- a parallel bilayer of BN midway between Ab Bc and Ab Ca stacking, under a vertical pressure of 0.5 GPa, sites lettered from the bottom, anions in capitals: DFT (LDA) (remark: not checked against measurements) energy (enthalpy) relative to Ab Bc stacking 5.44 meV per unit cell, interlayer distance between facing atomic planes 3.219 Å